According to DFT (r2SCAN), the Mn-for-Sc substitution at the coincidence-type interphase boundary between (111)-oriented Al3Sc and (0001)-oriented Ti (one solute atom per 0.87 nm², matched at 1:4 surface cells, rotated by 0°, Ti strained by -1.6% and -1.6%) (remark: not checked against measurements; an idealized interface, with no sites tried inside the Ti) has a minimum segregation energy over all sites, relative to a substitutional site in bulk Al3Sc (negative if bound) of -0.91 eV.

At the DFT (r2SCAN) level, Sc-site Mg at the [001] symmetric tilt Σ5 (310) boundary in the L1₂ intermetallic Al3Sc (substituting on the most compressed Sc site, one solute atom per 1.06 nm²) (remark: not checked against measurements) shows a bulk-to-segregation-site energy difference for the solute, substitutional in bulk Al3Sc as reference (negative = exothermic segregation) of -0.12 eV.

According to DFT (r2SCAN), Si substituting for Sc at the coincidence interface of Al3Sc(111) with Si-terminated 3C-SiC(111) (substituting for Sc 3.6 Å from the interface plane, one solute atom per 1.16 nm², matched at 4:13 surface cells, rotated by 13.9°, SiC strained by 4.1% and 4.1%) (remark: not checked against measurements; an idealized interface, with no sites tried inside the SiC) has a bulk-to-segregation-site energy difference for the solute, substitutional in bulk Al3Sc as reference (negative = exothermic segregation) of -0.18 eV.

According to DFT (r2SCAN), Ti occupying Sc sites at the coincidence-lattice interface of Al3Sc(111) against Ta-terminated TaN(0001) (WC structure) (substituting for Sc 1.4 Å from the interface plane, one solute atom per 0.87 nm², matched at 1:4 surface cells, rotated by 0°, TaN strained by -1.6% and -1.6%) (remark: not checked against measurements; an idealized interface, with no sites tried inside the TaN) has a bulk-to-segregation-site energy difference for the solute, substitutional in bulk Al3Sc as reference (negative = exothermic segregation) of -0.36 eV.